First-principles data

Crystal	Symmetry	System	Method	Remark	Ca 2p XPS chemical shift vs. Ca on the Ga site (q = -1) [eV]
β-Ga2O3	C2/m, no. 12	germanium–calcium complex (Ge_Ga–Ca_Ga), charge 0, on the Ga site with 6 O at 1.94 to 2.07 Å and the Ga site with 4 O at 1.84 to 1.87 Å, atom: Ca with 6 O at 2.20 to 2.31 Å, part of the defect	PBEsol ΔSCF on r2SCAN geometries	such values missed their lab check, which had only other elements	0.47